Computed values

We ran r2SCAN on tungsten substituting for aluminum (W_Al) in ordered Ga0.125Al0.875N (#8) (ordered alloy, Wyckoff position 4b, coordinated by 4 N at an average distance of 1.89 Å) and found that its distance from the W atom to its nearest neighbour, N (charge +3) is 1.87 Å, its displacement of the W atom from the lattice site (charge +3) is 0.04 Å, its distance from the W atom to its nearest neighbour, N (charge +2) is 1.90 Å, its displacement of the W atom from the lattice site (charge +2) is 0.11 Å, its distance from the W atom to its nearest neighbour, N (charge +1) is 1.99 Å and its displacement of the W atom from the lattice site (charge +1) is 0.18 Å.